Calculated properties

Within r²SCAN, an O atom (bonded to 3 Ga; 2.67 Å from the defect) at an O vacancy holding two H (charge 0; as two H on metals; the missing O was bonded to 3 Ga; nearest metals Ga at 1.9 Å, Ga at 2.0 Å, Ga at 2.1 Å, Ga at 3.7 Å and Ga at 3.9 Å) in a-In-Ga-O (cation ratio In:Ga = 1:5) (remark: not checked against measurements; a learned potential made the glass; with the core hole its sign may differ) is found to have an O 1s XPS binding energy shift (initial-state approximation) referenced to the mean of all O sites in the defect-free film of 0.55 eV and an initial-state chemical shift of the O 1s XPS binding energy from the same atom's defect-free value of -0.18 eV.

Pd adatom at a close-packed Ta(110) step was studied in GGA-PBEsol (remark: the same calculation in r2SCAN+rVV10 missed its lab check on barriers), where its migration barrier on the upper terrace, by hopping equals 0.554 eV, its hopping activation energy along the base of the step equals 0.512 eV, its E_hop for descent over the step (from the upper edge) equals 1.143 eV, its step-edge (Ehrlich–Schwoebel) barrier for interlayer hopping, descent saddle minus terrace saddle equals 0.735 eV, its descent saddle-point energy for the exchange mechanism, relative to the upper-edge adsorption site equals 1.074 eV and its EES (exchange), descent saddle relative to terrace saddle equals 0.666 eV.

interstitial molecular O2 in amorphous gallium zinc oxide (Ga:Zn = 1:2) (next to a void, where at charge 0 it settles as molecular O2 in the triplet state, one O lacking metal bonds and the other forming a 2.49 Å bond to Zn) was studied in HSE (remark: a learned potential made the glass; not checked against measurements, and a related check on crystals missed; one site in one model), where its (0/2−) CTL below the CBM equals 0.66 eV, its (0/−) CTL below the CBM equals 0.71 eV and its (−/2−) CTL below the CBM equals 0.61 eV.

Within rev-vdW-DF2, the dissociation of adsorbed CH3C(CH3)OH into adsorbed CH3C(CH2)OH and H on Pt(111) (remark: not checked against measurements) is found to have a surface reaction energy ΔE, each adsorbate in its own cell of -0.22 eV.

Within GGA-PBEsol, a lone Ti atom adsorbed on Mo(110) with both in-plane lattice constants expanded by 1.5% (remark: not checked against measurements) is found to have an activation energy for adatom hopping along the easiest direction of 0.313 eV.

H in an interstitial position in sphalerite (zinc(II) sulfide) (charge -1, C2v symmetry, local vibrational mode: the highest of 3) was studied in r²SCAN, where its deuterium isotopic shift Δν in the harmonic approximation (D substituted for the defect H) equals -370.5 cm-1 and its harmonic H/D frequency ratio with the defect's H replaced by D equals 1.406.

An O atom (bonded to 2 Si at 1.60 to 1.63 Å with an angle of 154°; 4.2 Å from the defect's centre; 0.3 Å into the amorphous SiO2 from the interface) at a Si vacancy with added 3 H (charge -1; 3.3 Å into the Si from the interface) in a stack of (001)Si/SiO2 structure (model no. 3) was studied in HSE06 ΔSCF (remark: atoms' shifts narrowly missed their lab check; one small model of the interface), where its ΔBE (O 1s, same atom, with defect minus without) equals -0.27 eV.

Within r²SCAN, the Li–Mn complex (Li_Ga–Mn_Ga) in wurtzite gallium(III) nitride (P6_3mc, no. 186) (charge 0, Cs symmetry, local vibrational mode: the highest of 7, mostly of atoms other than the defect's Li) is found to have a modal KE fraction (N neighbour, 2.21 Å from defect Li) of 0.67, a kinetic energy distribution (KED) fraction for one manganese atom in the vicinity of the defect of 0.13 and a modal KE fraction (N neighbour, 2.00 Å from defect Li) of 0.03.

the reaction Ir(C2H4)2(Cp)* → Ir(cyclo[CCHCHCHCH])(C2H4)2* + H* on Ir(211) precovered with 5.5 H per nm² (1.82 nm² cell) was studied in optB88-vdW//rev-vdW-DF2 (remark: the same calculation in rev-vdW-DF2 missed its lab check on clean surfaces' barriers; the barrier may be far too high, as the path may not begin at the reactant's lowest pose), where its transition-state energy referenced to the vapour-phase reactant equals -1.75 eV and its ΔEa,app (covered − clean), with gas-phase reference states equals 1.76 eV.

Within r2SCAN on HSE06 geometries, Hf on Al's site next to Ti on Al's site in wurtzite AlN (P63mc) (charge +1, spin 1/2, about Cs symmetry, nucleus: N with 3 Al at 1.88 to 1.93 Å, 1 Ti at 2.04 Å and 1 Hf at 2.90 Å, 2.04 Å from the atom with the most spin) is found to have a quadrupolar coupling constant CQ for nitrogen-14 of -0.62 MHz and a local spin population from Voronoi analysis of 0.044 electrons.

subsurface interstitial Cl under the W(100) surface (1.2 Cl atoms/nm², most stable site 2.15 to 4.3 Å deep) was studied in rev-vdW-DF2, where its max. host atom displacement equals 0.90 Å and its E_strain(host) equals 5.39 eV.

An O atom (bonded to 3 In and 1 Ga at 2.03 to 2.23 Å) in amorphous 1:4:1 indium-gallium-zinc oxide (sample 7, generated by quenching, no defect introduced) was studied in HSE06 on r2SCAN geometries (remark: such values missed their lab check; a learned potential made the glass), where its C_Q(¹⁷O) equals 2.52 MHz.

Within r2SCAN+rVV10, a free-standing (011) slab of polar orthorhombic (Pca21) Hf0.5Zr0.5O2 with 8 cation layers (polar axis [001], Hf planes alternating with Zr planes, O → 2 F substitution at a coverage of 3 per 37 Å² on each surface) (remark: not checked against measurements; includes the effect of the field from its faces' net charge) is found to have an excess stress per surface in the direction of the 5.25 Å cell edge (positive values tensile) of -1.27 N/m, a half the slab's total excess 2D stress perpendicular to the 5.25 Å lattice vector (tensile positive) of -1.99 N/m and a magnitude of the excess shear stress per face along the 5.25 Å cell edge of 0.14 N/m.

the F-43m phase of GaSb with Ge-for-Sb substitution at 6.25% of the Sb positions (doping level 1.1×10²¹ cm⁻³) (ordered doping with neutral centers, lattice parameters constrained to undoped r2SCAN+rVV10 values, excluding spin-orbit coupling) was studied in LAK on r2SCAN geometries (remark: not checked against measurements), where its Fermi level penetration into the valence band (rigid bands of the pure host, same hole density) equals 0.388 eV and its density of states at EF with the host bands unperturbed and EF shifted to give the same hole concentration equals 4.7e+21 per eV per cm³.

Within ωB97X-D3(BJ), InF3 + SiHCl3 → In(SiCl3)F2 + HF (silylation, gas phase) is found to have a length of the newly formed In–Si bond in the first product of 2.51 Å, a BO_Mayer(In–Si) of the new bond in product 1 of 0.89, a Hirshfeld partial charge on the In atom of the first product of 0.68 e, a H-F distance (new bond, second product) of 0.93 Å and a Mayer bond order of the second product's new hydrogen–fluorine bond of 0.97.

Within r2SCAN+rVV10, a 6-atom Pd cluster on TiN(111), with a full layer of O in the places of the next N (unreacted with the surface) (remark: this method missed its lab check; an idealized termination) is found to have an energy of the non-flat (heaped or upright) geometry referenced to the flat-lying geometry of -1.48 eV.

Within r2SCAN+rVV10, the band of the bend of OH bonded to Sn (mixed with the bend of OH bonded to Si; one mode per cell) at the reacting site after the step Sn-O-H* + HfCl4 → Sn-O-HfCl3* + HCl (earlier: SnCl4 binds at O-H and loses Cl as HCl, then H2O replaces the grafted group's Cl with OH, releasing HCl (three times)) on α-cristobalite SiO2(101) with 4.9 single silanols per nm² (1.6 nm² cell) (remark: the product may have lower forms) is found to have a contribution of the assigned motion to the band of 48 %.

solid C12H28GeN2S2Te (SMILES CN(C)CC(C)(C)[S][Ge]1([Te-])[S]C(C)(C)C[N+]1(C)C) (crystalline molecular solid, P21/c symmetry, primitive-cell Z = 4) was studied in rev-vdW-DF2, where its mean Ge-Te bond length equals 2.516 Å, its mean Ge-S bond length equals 2.276 Å, its mean Ge-N bond length equals 2.245 Å, its shortest Te···H contact between neighbouring molecules equals 2.91 Å, its shortest S···C contact between neighbouring molecules equals 3.50 Å and its shortest C···H contact between neighbouring molecules equals 2.85 Å.

(Mg, Ge) co-doped layered hexagonal GaN with 16.7% Mg and 16.7% Ge on the cation sites, layers held flat (relaxed lattice parameters and positions (zero stress), one Ga32Mg8Ge8N48 SQS, no configurational averaging) was studied in r2SCAN+rVV10, where its ECN of N equals 3.8 and its mean bond length around N equals 1.963 Å.

a normally bonded Si-N pair near the polar-face 4H-SiC/nitrided SiO2 interface (1.6 Å into the amorphous SiO2 from interface 1, the Si face, (0001), of 4H-SiC against nitrided SiO2, total charge 0, reaction: Si-N + HF → Si-F + H-N) was studied in r²SCAN (remark: one path at one site in one model; may include a change elsewhere in the stack; not checked against measurements), where its activation energy of the forward reaction equals 1.21 eV, its reverse activation energy equals 1.32 eV and its ΔE_rxn equals -0.10 eV.

polar o-HfO2 with 6.25% of the cations replaced by Gd and 1.56% of the O sites left vacant as compensation ((111) film under +3% biaxial strain, one quasirandom Hf30Gd2O63 supercell, lowest of the unconstrained polarization-reversal paths found, 32 f.u. reversed) was studied in r2SCAN+rVV10 (remark: not checked against measurements), where its barrier height for polarization switching equals 23.5 meV per formula unit.

the splitting of surface-bound SiH2Cl2 into adsorbed SiHCl2 and one hydrogen adatom on the silicon-terminated (10-12) face of TaSi2 precovered with 6.5 iodine atoms per square nanometer (slab area 1.53 × 10⁻¹⁴ cm² per cell) was studied in harmonic transition-state theory on RPBE//rev-vdW-DF2 (remark: the surface itself rearranges; the layer rearranges into a higher form than its reference, and a lower one may exist; an adsorbed state may be short-lived; the barrier may be too high, as the path starts above the reactants' lowest state; the search may have missed a lower arrangement of the layer), where its log10 of the reverse reaction rate per site in s⁻¹ at unit coverages and 300 °C equals -5.9.

HF-mediated Sc–O bond scission in the Sc2O3 model cluster Sc(OH)2(H2O)-OSc(OH)2(H2O) in water (with 3 extra explicit water molecules and 1 M etchant, route where the new group first attaches to the metal) was studied in ωB97M-V/SMD//B3LYP-D4 (remark: this method missed its lab check; the metal has fewer neighbors than in many solids, so may react far more easily than its film; the metal may hold too few waters; ωB97M-V's barriers on metals are below measured ones; forms with a further bridge, which can be much lower, were left out), where its maximum Gibbs energy rise from the reactants or any minimum to a later transition state at 25 °C equals 42.9 kJ/mol and its log10 of the pseudo-first-order Eyring rate constant per bond in s⁻¹ at 25 °C and 1 mol/L etchant equals 5.3.

Within r²SCAN, Mg on In's site next to Si on In's site in zinc-blende InP (F-43m) (charge 0, Cs symmetry, local vibrational mode: the 7th highest of 12 found about its light atoms, mostly of atoms other than the defect's Si and Mg, in a phonon gap) (remark: its lab check passed, but had no case like this; further local modes may be missing) is found to have a harmonic vibrational frequency of 273 cm-1 and a harmonic wavenumber ν̃ of the ²⁶Mg-labelled defect (²⁶Mg replacing ²⁴Mg) of 273 cm-1.